r²SCAN run on La4PdPS2 (P2/m) finished: mean distance between the palladium site and the 6 closest atoms = 3.019 angstrom
rVV10 run on Pd3TaTeSe7 (Pm) finished: mean distance between the palladium site and the 6 closest atoms = 2.629 angstrom